Calculated properties

Ag3VTe4 (P-43m); r2SCAN+rVV10; rms displacement along one axis at 298 K (Ag) 0.179 Å; rms displacement along one axis at 298 K (V) 0.125 Å; rms displacement along one axis at 298 K (Te) 0.156 Å
Zr4SiN2 (Cmcm, no. 63); r²SCAN; rms displacement along one axis at 298 K (Zr) 0.060 Å; rms displacement along one axis at 298 K (Si) 0.070 Å; rms displacement along one axis at 298 K (N) 0.068 Å
FeAlB2O6 (R-3, no. 148); r2SCAN+U; rms displacement along one axis at 298 K (Fe) 0.059 Å; rms displacement along one axis at 298 K (Al) 0.057 Å; rms displacement along one axis at 298 K (B) 0.061 Å; rms displacement along one axis at 298 K (O) 0.064 Å
lutetium tungsten oxide (LuWO4) (P2/c, no. 13); r2SCAN+U; rms displacement along one axis at 298 K (Lu) 0.063 Å; rms displacement along one axis at 298 K (W) 0.055 Å; rms displacement along one axis at 298 K (O) 0.076 Å
InWO2 (C2/m); r2SCAN+U; rms displacement along one axis at 298 K (In) 0.118 Å; rms displacement along one axis at 298 K (W) 0.075 Å; rms displacement along one axis at 298 K (O) 0.089 Å
ScAsO3 (C2/c, no. 15); r²SCAN; rms displacement along one axis at 298 K (Sc) 0.078 Å; rms displacement along one axis at 298 K (As) 0.079 Å; rms displacement along one axis at 298 K (O) 0.089 Å
lanthanum oxynitrate (LaO(NO3)) (Pcca, no. 54); r2SCAN+rVV10; rms displacement along one axis at 298 K (La) 0.080 Å; rms displacement along one axis at 298 K (N) 0.111 Å; rms displacement along one axis at 298 K (O) 0.135 Å
strontium calcium cobalt oxide (Sr3CaCoO6) (R-3c, no. 167); r2SCAN+U; rms displacement along one axis at 298 K (Sr) 0.074 Å; rms displacement along one axis at 298 K (Ca) 0.071 Å; rms displacement along one axis at 298 K (Co) 0.057 Å; rms displacement along one axis at 298 K (O) 0.079 Å
barium titanium niobium oxide (Ba7Ti2Nb4O21) (R-3m, no. 166); r²SCAN; rms displacement along one axis at 298 K (Ba) 0.081 Å; rms displacement along one axis at 298 K (Ti) 0.066 Å; rms displacement along one axis at 298 K (Nb) 0.063 Å; rms displacement along one axis at 298 K (O) 0.089 Å
lanthanum manganese gallium oxide (LaMn3Ga4O12) (Im-3, no. 204); r2SCAN+U; rms displacement along one axis at 298 K (La) 0.060 Å; rms displacement along one axis at 298 K (Mn) 0.072 Å; rms displacement along one axis at 298 K (Ga) 0.058 Å; rms displacement along one axis at 298 K (O) 0.071 Å
strontium copper iron oxide (Sr3CuFe2O8) (Pmm2, no. 25); r2SCAN+U; rms displacement along one axis at 298 K (Sr) 0.079 Å; rms displacement along one axis at 298 K (Cu) 0.069 Å; rms displacement along one axis at 298 K (Fe) 0.061 Å; rms displacement along one axis at 298 K (O) 0.100 Å
MnCrO3 (P-1); r2SCAN+U; rms displacement along one axis at 298 K (Mn) 0.060 Å; rms displacement along one axis at 298 K (Cr) 0.055 Å; rms displacement along one axis at 298 K (O) 0.068 Å
gold gallium oxide (AuGaO2) (R-3m, no. 166); r²SCAN; rms displacement along one axis at 298 K (Au) 0.076 Å; rms displacement along one axis at 298 K (Ga) 0.067 Å; rms displacement along one axis at 298 K (O) 0.072 Å
potassium cadmium arsenide (KCdAs) (P4/nmm, no. 129); r2SCAN+rVV10; rms displacement along one axis at 298 K (K) 0.138 Å; rms displacement along one axis at 298 K (Cd) 0.119 Å; rms displacement along one axis at 298 K (As) 0.111 Å
fluorite-type cobalt disilicide (Fm-3m, no. 225); r²SCAN; rms displacement along one axis at 298 K (Co) 0.064 Å; rms displacement along one axis at 298 K (Si) 0.068 Å
scandium cobalt boride (Sc2Co21B6) (Fm-3m, no. 225); r²SCAN; rms displacement along one axis at 298 K (Sc) 0.068 Å; rms displacement along one axis at 298 K (Co) 0.067 Å; rms displacement along one axis at 298 K (B) 0.079 Å
Na3SbO3 (I-43m, no. 217); r²SCAN; rms displacement along one axis at 298 K (Na) 0.109 Å; rms displacement along one axis at 298 K (Sb) 0.087 Å; rms displacement along one axis at 298 K (O) 0.102 Å
Zr2CS MAX phase (P63/mmc); r²SCAN; rms displacement along one axis at 298 K (Zr) 0.055 Å; rms displacement along one axis at 298 K (C) 0.065 Å; rms displacement along one axis at 298 K (S) 0.062 Å
lithium aluminum nitride (Li3AlN2) (Ia-3, no. 206); r²SCAN; rms displacement along one axis at 298 K (Li) 0.093 Å; rms displacement along one axis at 298 K (Al) 0.058 Å; rms displacement along one axis at 298 K (N) 0.065 Å
barium magnesium bismuth arsenide (Ba2MgBiAs) (Cmc2_1, no. 36); r2SCAN+rVV10; rms displacement along one axis at 298 K (Ba) 0.114 Å; rms displacement along one axis at 298 K (Mg) 0.116 Å; rms displacement along one axis at 298 K (Bi) 0.105 Å; rms displacement along one axis at 298 K (As) 0.109 Å
gamma-potassium carbonate; r²SCAN; rms displacement along one axis at 298 K (K) 0.143 Å; rms displacement along one axis at 298 K (C) 0.114 Å; rms displacement along one axis at 298 K (O) 0.152 Å
VLiPO4 (Cmcm, no. 63); r2SCAN+U; rms displacement along one axis at 298 K (Li) 0.120 Å; rms displacement along one axis at 298 K (V) 0.065 Å; rms displacement along one axis at 298 K (P) 0.061 Å; rms displacement along one axis at 298 K (O) 0.079 Å
AuOF (R-3, no. 148); r²SCAN; rms displacement along one axis at 298 K (Au) 0.107 Å; rms displacement along one axis at 298 K (O) 0.115 Å; rms displacement along one axis at 298 K (F) 0.174 Å
BaSi4O9 (P-6c2); r²SCAN; rms displacement along one axis at 298 K (Ba) 0.093 Å; rms displacement along one axis at 298 K (Si) 0.059 Å; rms displacement along one axis at 298 K (O) 0.083 Å